Simulation summary

Formula  Symmetry  Case  Functional  Remark  Result
3R-moly disulfide  -  molybdenum-site beryllium  DD-RSH-CAM  a lower state may be missing  zero phonon line (hole capture at charge -2) 0.76 eV; relaxation energy (hole capture at charge -2) 0.01 eV; emission peak if radiative (hole capture at charge -2) 0.75 eV; emission width at 300 K (hole capture at charge -2) 0.05 eV
Al2AsSb  P-4m2, #115  aluminum-site tungsten, alloy with an ordered atomic arrangement  r2SCAN+rVV10 with HSE06 band edges  -  zero phonon line (hole capture at charge 0) 0.91 eV; relaxation energy (hole capture at charge 0) 0.20 eV; mean phonon energy (hole capture at charge 0) 25 meV; lower bound on the Huang Rhys factor (hole capture at charge 0) 8.0; classical barrier to nonradiative capture (hole capture at charge 0) 0.62 eV; emission width at 300 K (hole capture at charge 0) 0.25 eV